BH2Br_ads on molybdenum (321) was studied in detailed balance with unit sticking on r2SCAN+rVV10//rev-vdW-DF2 (remark: the same calculation in rev-vdW-DF2 missed its lab check on binding energies; some starts fell apart, so it may be short-lived), where its log10 of the desorption rate constant in s⁻¹ (200 °C) equals -16.9, its log10 of the desorption rate constant in s⁻¹ (300 °C) equals -11.0 and its log10 of the desorption rate constant in s⁻¹ (400 °C) equals -6.9.